Simulation summary

crystal & space group & case & functional & remark & result & observed \\
\hline
cubic Tl₂PtCl₆ & Fm3̄m, #225 & - & DFT-LDA & - & theoretical widest gap in the density of states around E$_F$ 1.458 eV; theoretical E$_{gap}$ (HOMO-LUMO) 1.458 eV & - \\
BeZn$_4$S$_5$(100) surface & #119 & film thickness 5.6 Å & DFT (PBEsol) & - & surface energy 0.60 J m-2 & - \\
LaPd$_4$Ge$_2$(001) surface & #136 & film thickness 7.9 Å & hybrid DFT (HSE06) & - & work function Φ 3.88 eV & - \\
CaZnAsH(11$\bar{2}$0) surface & #166 & film thickness 10.2 Å & DFT (r2SCAN) & - & conduction band minimum below the vacuum level 2.88 eV & - \\
La$_2$AgBi & #123 & neutral Bi vacancy defect, 32 atoms/cell & r2SCAN+SOC & - & DOS near E$_F$ (about ±0.4 eV) 0.946 states/eV per atom & - \\
YMnGeO$_5$ & #2 & - & DD-r2SCANH & - & theoretical widest gap in the density of states around E$_F$ 3.675 eV; theoretical E$_{gap}$ (HOMO-LUMO) 3.675 eV; largest local magnetic moment (spin contribution) 3.466 μB & - \\
anti-CdI2-type Ta$_2$C & - & Ir on the Ta site, 16.7% Ir-doped & hybrid DFT (HSE06) & - & DOS near E$_F$ (about ±0.4 eV) 0.357 states/eV per atom & - \\
Pd$_5$Ni$_4$ & #71 & Cu on the Ni site, 12.5% Cu-doped & DFT (PBEsol) & - & cell parameter a 2.675 Å; b-axis lattice constant 8.013 Å; c-axis length 10.84 Å; average nearest-neighbor distance at the 12-coordinate dopant site 2.620 Å; lattice volume change on a per-atom basis 0.333 % & - \\
TiV$_5$Mn$_4$ & #123 & - & DFT (r2SCAN) & - & volume per atom 12.3 Å^3/atom & - \\
AlB2-type NbB$_2$ & #191 & As on the Nb site, 1 in every 8 substituted & r2SCAN+SOC & - & DOS near E$_F$ (about ±0.4 eV) 0.304 states/eV per atom & - \\
Mo$_7$RuN$_8$ & #156 & neutral H in an interstitial position, 32 atoms/cell & hybrid DFT (HSE06) & - & DOS near E$_F$ (about ±0.4 eV) 0.240 states/eV per atom & - \\
Rh$_5$Sn(010) surface & #65 & film thickness 11.6 Å & DFT (PBEsol) & - & DOS near E$_F$ (about ±0.2 eV) 1.303 states/eV per atom & - \\
BaAu$_2$GeSn & #129 & - & HISS & - & DOS near E$_F$ (about ±0.4 eV) 0.358 states/eV per atom & - \\
YFeF$_6$ & #12 & sheet, 1L & HISS & - & theoretical VBM–CBM gap 6.47 eV & - \\
V$_6$Nb & #148 & - & PET-OMat-S (machine-learned potential) & - & volume per atom 14.2 Å^3/atom & - \\
BaMgS2 & Pnma & (001) surface, 13.8 Å film & hybrid DFT (HSE06) & doubtful: the cell's symmetry or starting geometry may have kept it from a lower structure & theoretical direct band gap 3.243 eV & - \\
ScAsS3 & P21/m & - & HSE06+D3(BJ) & - & bulk elastic modulus 44 GPa & - \\
Zr$_2$SnMo$_3$Se$_{12}$ & #149 & - & rev-vdW-DF2 & - & DOS near E$_F$ (about ±0.4 eV) 0.629 states/eV per atom; near-E$_F$ spin polarization 3.83 %; largest local magnetic moment (spin contribution) 0.395 μB & - \\
Ba4SbI5 & C2/m & (100) surface, 10.1 Å film & r2SCAN+rVV10 & - & VBM depth below vacuum 4.25 eV & - \\
Mn$_3$AlB$_4$ & #47 & neutral antisite Al on the B sublattice (3-fold site), 32 atoms/cell & DFT (PBEsol) & - & average displacement of first-nearest-neighbor atoms away from the defect site 0.208 Å; displacement d$_{max}$ of the most displaced host atom 0.225 Å & - \\
Co$_3$NiSe$_8$ & #12 & - & r2SCAN+rVV10 & - & volume per atom 17.8 Å^3/atom & - \\
PtB & #166 & Cu on the Pt site, 1 in every 14 substituted & r2SCAN+rVV10 & - & DOS near E$_F$ (about ±0.4 eV) 0.169 states/eV per atom & - \\
BaZrP$_2$ & #12 & - & hybrid DFT (HSE06) & - & theoretical VBM–CBM gap 0.00 eV & - \\
chalcopyrite CuGaTe$_2$ & - & - & hybrid DFT (HSE06) & - & theoretical VBM–CBM gap 1.31 eV & band gap = 1.23 eV (chalcopyrite) \\